First-principles data

β-Si3N4(0001) with 6.0 Si-H and 6.0 NH per nm², etch step (*N)2(*NH)SiH + HF(g) + HF(g) → (*N)2SiHF···*NH2 + HF(g) (HF adding across the Si-N back bond (to *NH), with a second HF as the proton's relay), 1.50 nm² cell
functional: rev-vdW-DF2//r²SCAN+rVV10
remark: r2SCAN+rVV10 missed its lab check on barriers
E_act (adsorbed reactants → TS): 0.55 eV
barrier height relative to the separated reactants: -0.43 eV
backward barrier from the surface-bound products: 0.06 eV
maximum energy increase from any state to any later state along the reaction path, counting desorption: 1.02 eV